Rb2MgCl2Br2 in I4/mmm, tetragonal
functional: r2SCAN+rVV10
CBM effective mass: 0.37 m0

BaAu6Si8 in R-3, rhombohedral, germanium atom occupying a silicon lattice site (6-fold site), 1 in every 16 substituted
functional: r2SCAN+SOC
density of electronic states g(E) within roughly 0.4 eV on either side of the Fermi level: 0.338 states/eV per atom

WMo2CrN4(11-20) surface in P-6m2, hexagonal, t_film = 4.2 Å
functional: DFT (PBEsol)
specific surface energy: 2.70 J/m^2

Mo2Ru3Co3 in P-6m2, hexagonal
functional: DFT (PBEsol)
density of electronic states g(E) within roughly 0.4 eV on either side of the Fermi level: 0.946 states/eV per atom